First-principles data

Crystal; Symmetry; Method; net magnetic moment μ [μ_B/atom]
Gd3CeS6; P21/m; r²SCAN; 0.00